Calculated properties

fluorinated (0001)-oriented α-Al2O3 slab with 15.3 F atoms per nm² in bridging positions, surface Al atom (bonded to 2 F and 3 O, and to Si of the adsorbate; 0.7 Å below the adsorbate-free surface's top heavy atom) beside reacted SiH2 (turned into FH2Si (with F from the slab, on Al)), coverage 0.73 per nm² by r²SCAN+rVV10 (remark: other products may be lower) → bonded Al–F distance 1.78 Å, smallest bonded Al–O distance 1.94 Å, length of the longest aluminum–oxygen bond 2.02 Å, Al–Si(ads) bond length 2.60 Å